Simulation summary

Q: What does r2SCAN+rVV10 give for dicobalt hexacarbonyl tert-butylacetylene adsorbed on bare α-quartz SiO2(0001), closed by siloxane bridges (coverage 0.70 per nm², intact)?
A: The deformation energy of the surface is 0.01 eV, the deformation energy of the adsorbate is 0.01 eV, the interaction energy of the deformed adsorbate and surface is -0.72 eV and the nonlocal dispersion term of the adsorption energy is -0.58 eV.